Calculated properties

MnGa₂SbO₈ (#65), at p = 5 GPa
functional: r2SCAN
longest distance from O to its first shell of neighbours: 1.995 Å
change in volume: -2.243 %

SeO₂ (#19), at p = 1 GPa
functional: HSE06+D3
longest distance from O to its first shell of neighbours: 1.841 Å
change in volume: -4.928 %